ωB97M-V//PBE0-D3(BJ) run on gas-phase reaction GeH2(NH2Me) → GeH2 + MeNH2 (remark: not checked against measurements) finished: bond dissociation enthalpy at 298 K = 106.3 kJ/mol, Gibbs energy of reaction at 298 K and 1 bar = 64 kJ/mol, Gibbs energy of reaction at 500 K and 1 bar = 35 kJ/mol, Gibbs energy of reaction at 700 K and 1 bar = 7 kJ/mol
r2SCAN with HSE06 band edges run on lead zirconium titanium oxide Pb2ZrTiO6 [R3m], Ga_Zr, best-case growth conditions for incorporation, μ_Ga = -3.57 eV and μ_Zr = -9.04 eV with the elemental standard states as zero (remark: not checked against measurements) finished: formation energy with Fermi level at valence band top (charge +1) = 1.10 eV, formation energy with Fermi level at valence band top (charge -1) = 1.70 eV, formation energy with Fermi level in mid gap = -0.24 eV
r2SCAN ΔSCF on r2SCAN+rVV10 geometries run on (101)-oriented α-cristobalite SiO2 with a single-silanol surface concentration of 4.9 × 10¹⁴ cm⁻², C atom (in C4H13N2Si; bonded to 3 H and N; one of 4 alike) of the adsorbed product of the step O-H* + SiH(NMe2)3 → O-SiH(NMe2)2* + HNMe2, coverage = 0.61/nm2 (remark: its lab check passed, but had no case like this; the product may have lower forms) finished: core-level C 1s binding energy (from the vacuum level of the adsorbate-free surface, calibrated to one measured line) = 291.21 eV
r2SCAN meta-GGA run on low-density a-InGaZnO4 (ρ = 4.75 g/cm³), O atom (bonded to 2 In and 1 Zn; 3.53 Å from the defect) at interstitial H (charge -1; as a hydroxyl; nearest metals Ga at 2.5 Å, Zn at 2.5 Å, Ga at 2.9 Å, Zn at 2.9 Å and Zn at 3.2 Å) (remark: not checked against measurements; a learned potential made the glass; metals trap two of the electrons, and in HSE06 such forms are almost never as stable as charge +1; includes a lasting rearrangement of the glass; without the cell's charged background, about 0.2 eV higher per unit of positive charge; with the core hole its sign may differ) finished: initial-state O 1s binding-energy shift (relative to its element's mean in the defect-free film) = -0.39 eV, initial-state O 1s binding-energy shift (relative to the same atom without the defect) = -0.02 eV